Simulation summary

B6 N5 P1 [P-62m, hexagonal], external pressure of 3 GPa | rev-vdW-DF2 | a: 4.556 Å | c lattice constant: 6.227 Å | mass density: 2.461 g/cc | average nearest-neighbor distance ⟨dNN⟩: 1.493 Å | shortest N–X distance (X in the first shell): 1.419 Å | longest N bond length in the first coordination shell: 1.521 Å
1T-NbSe2 [P-3m1], -0.5% biaxial strain in the (0001) plane | PBE+D3(BJ) | a: 3.407 Å | c lattice constant: 6.121 Å | mass density: 6.770 g/cc | average nearest-neighbor distance ⟨dNN⟩: 2.594 Å | shortest Se–X distance (X in the first shell): 2.594 Å | longest Se bond length in the first coordination shell: 2.594 Å [experiment: unstrained NbSe2 (1T, P-3m1): a = 3.53, c = 6.29 Å; unstrained NbSe2 (hexagonal, P63/mmc): density = 6.3 g/cm³ (298 K)]
Mg2 Nb2 O9 V2 [P-3c1, trigonal] | PBE+U | a: 5.259 Å | c lattice constant: 14.39 Å
Al1 As1, external pressure of 2 GPa | DFT-PBEsol | a: 5.632 Å | mass density: 3.789 g/cc | average nearest-neighbor distance ⟨dNN⟩: 2.439 Å | shortest As–X distance (X in the first shell): 2.439 Å | longest As bond length in the first coordination shell: 2.439 Å | ΔV/V: -2.576 % [experiment: Al1 As1 (F-43m) at ambient pressure: a = 5.66 Å (298 K); Al1 As1 (zincblende, F-43m) at ambient pressure: density = 3.7 g/cm³ (298 K)]